Calculated properties

crystal, functional, remark, thermochemical threshold at 0 K [eV]
the gas-phase dissociative electron attachment e⁻ + LaI2(OH) → LaI2 + OH⁻, r2SCAN-D4//ωB97X-D3(BJ), not checked against measurements, 3.78
electron-attachment-induced cleavage of vapor-phase SiF3I into neutral SiF3 and the atomic iodine anion, ωB97M-V//ωB97X-D3(BJ), not checked against measurements, 0.46
gas-phase dissociative electron attachment e⁻ + Mo(MeCp)(CO)2(NO) → Mo(MeCp)(CO)(NO)⁻ + CO, r2SCAN-D4//ωB97X-D3(BJ), not checked against measurements, 0.93
electron-attachment-induced dissociation of gaseous BaBr into Br⁻ and a neutral barium atom, B2GP-PLYP-D3(BJ)//ωB97X-D3(BJ), not checked against measurements, 0.93